Calculated properties

formula; space group; system; functional; remark; result
Ir1 P1 Te1; No. 61; (001) facet, 6.1 Å thick film; DFT-LDA; -; electron affinity 4.4 eV
CuGaAl intermetallic; No. 129; (100) facet, 10.2 Å thick film; DFT-LDA; doubtful: it includes the strain energy of another functional's geometry; specific surface energy 1.3 J m⁻²